Calculations on a Xe atom (bonded to Pd of the surface) of reacted XeF2 (split into Xe (on Pd) and 2 × F (on Pd)) on clean Pd(111) surface (0.95 nm⁻² coverage) with r2SCAN+rVV10 (remark: other products may be lower) yield a Xe–Pd(surf) bond length of 2.94 Å and a vertical distance above the highest heavy atom of the adsorbate-free surface of 3.0 Å.